Simulation summary

Task: estimate the PW91 result for HfZrTi2N4 [Pmmm].
Answer: density of states within about 0.2 eV of the Fermi level 0.416 states/eV per atom

Task: estimate the PBE result for B2 PtAl.
Answer: density of states within about 0.2 eV of the Fermi level 0.336 states/eV per atom and mean Fermi velocity 10.05 10⁵ m/s